r2SCAN predicts that a defect pair of N replacing O and a Ga vacancy in beta-gallia (space group C2/m, #12) (CN(Ga site) = 4 O at 1.84 Å on average, CN(O site) = 3 Ga at 1.87 Å on average, total moment 0 μ_B in the +2 charge state and 1 μ_B in the +1 charge state) (remark: one charge is never the lowest (negative U); the same atoms are lower as another defect; it has rearranged away from the named sites; the host also self-traps holes; such barriers missed their lab check, and real ones can be far lower) has a classical activation energy for hole capture at charge +1, from the CC diagram of 0.01 eV.
transition-state theory on r2SCAN+rVV10 predicts that the reaction (O)2Al(OiPr)* + H2O → (O)2Al(OH)* + iPrOH (co-reactant's ligand exchange; following O-H* + AlMe2(OiPr) → O-AlMe(OiPr)* + CH4 and then O-H* + O-AlMe(OiPr)* → (O)2Al(OiPr)* + CH4; the grafted Al is bonded to two O, one OH and one Si of the surface) on OH-terminated amorphous SiO2 (4.1 OH nm⁻²) (calculated in a cell of 1.45 square nanometers) (remark: this method missed its lab check on barriers; one patch of a glass that a learned potential made; the products lie above the transition state) has a log10 k for the surface reaction of the adsorbed reactant (k in s⁻¹, 100 °C) of 8.3, a log10 k for the surface reaction of the adsorbed reactant (k in s⁻¹, 200 °C) of 9.1, a log10 k for the surface reaction of the adsorbed reactant (k in s⁻¹, 300 °C) of 9.7 and a log10 k for the surface reaction of the adsorbed reactant (k in s⁻¹, 400 °C) of 10.0.
ωB97M-V with measured sublimation enthalpies gives deposition of solid Ni from gaseous Ni(CH2CHCH2)2 and H2O by Ni(CH2CHCH2)2 + 12 H2O → Ni + 6 CO2 + 17 H2, with all other species gaseous (remark: this method missed its lab check) a ΔHr at 298 K of 3.37 eV.
r2SCAN+rVV10 predicts that a parallel bilayer of MgCl2 on ZrS2 with its upper layer shifted 7/12 of the cell's long diagonal from AbC CaB stacking (stacking written bottom to top (capitals = anions), both layers on one strained lattice, AbC AbC at 1/3) (remark: not checked against measurements) has a bilayer energy minus that of the AbC AbC stacking sequence of 12.02 meV per unit cell, a distance from the top atomic plane of the lower layer to the bottom atomic plane of the upper layer of 3.189 Å and a Δφ (electrostatic potential in vacuum, above minus below) of 66.2 mV.
r2SCAN+rVV10 gives a vacuum-separated ZrO2 (111) slab containing 5 cation planes and constructed from the cubic structure (space group Fm-3m) (double-sided H2O adsorption, 2 per side per 45 Å² cell) (remark: not checked against measurements; the film left that phase as it relaxed, and what it became depends on the search) a (d_1,2 − d_bulk)/d_bulk for cation planes numbered from the surface (mean over both sides of the slab) of 6.2 % and a (d_2,3 − d_bulk)/d_bulk for cation planes numbered from the surface (mean over both sides of the slab) of 3.9 %.
HSE06 gives a defect pair of Ti replacing Si and O at an interstitial site in 4H-carborundum (space group P6_3mc, #186) (4H polytype, charge +1, spin 1/2, on the quasi-cubic site of Si, about Cs symmetry, nucleus: C with 1 O at 1.37 Å, 2 Si at 1.84 Å and 1 Ti at 2.35 Å, with the most spin) an A_iso(¹³C) of 61.0 MHz, a b(¹³C) (where A∥ = a + 2b) of 54.8 MHz, a N↑ − N↓ in the atom's Voronoi cell of 0.553 electrons, a site-projected net spin of s character (PAW sphere) of 0.018 electrons and a local p-channel spin population (PAW-sphere projection) of 0.293 electrons.
r2SCAN on HSE06 geometries predicts that a defect pair of S replacing O and W replacing Hf in m-hafnium dioxide (charge -1, spin 3/2, on the O site with 3 Hf at a mean 2.08 Å, about C1 symmetry, nucleus: Hf with 7 O at 2.05 to 2.31 Å, 3.13 Å from the atom with the most spin) has a N↑ − N↓ in the atom's Voronoi cell of 0.008 electrons.
binary-encounter-Bethe (BEB) theory on G0W0 levels//ωB97X-D3(BJ) gives gaseous LaPhCl2 (name: dichloro(phenyl)lanthanum) (remark: not checked against measurements) a total ionisation cross section σ_ion for 70 eV electrons of 26.8 Å², a total ionisation cross section σ_ion for 100 eV electrons of 25.6 Å², a total ionisation cross section σ_ion for 200 eV electrons of 19.8 Å², a total ionisation cross section σ_ion for 500 eV electrons of 11.4 Å² and a total ionisation cross section σ_ion for 1000 eV electrons of 6.82 Å².
r2SCAN on r2SCAN+rVV10 geometries predicts that a C atom (bonded to H and 2 C, and to Mg of the surface) of intact adsorbed hexafluoroacetylacetone (enol) on pristine MgO (100) facet (adsorption density 0.71 nm⁻²) (remark: at best metastable, as a reacted form is lower; a bond of the surface opens) has a ground-state Bader charge of C of -0.10 e, a Bader charge of C with the core hole (hole charge included) of -1.27 e and an adsorbate's uptake of Bader electrons in response to core ionisation (overstates the charge transfer) of 0.18.
r2SCAN+rVV10//rev-vdW-DF2 predicts that cleavage of iodine from surface-bound MoOI2, with MoOI and I both staying adsorbed, on Mo5Si3(110) terminated by silicon (remark: this method puts whole depositions too far uphill) has a reaction energy relative to isolated adsorbed species, without coadsorbate interactions of -0.07 eV.
r2SCAN+rVV10//rev-vdW-DF2 predicts that the reaction HCOOH* → HCOO* + H* on Ru(0001) precovered with 1.9 (Cp) per nm² (1.59 nm² cell) (remark: the same calculation in rev-vdW-DF2 missed its lab check on clean surfaces' barriers; any barrier to entering the layer is left out) has an ETS − E(gas-phase reactant) of -0.79 eV.
PBEsol on r2SCAN geometries predicts that vacancy-mediated Y diffusion in Ti2AlC (space group P6_3/mmc, #194) (substituting for Al, as a complex with a vacant Al site) (remark: not checked against measurements; activation energies built on it missed their lab check) has a migration barrier within the (001) plane of 0.84 eV and a highest saddle-point energy for solute jumps, relative to the most stable solute–vacancy pair of 0.37 eV.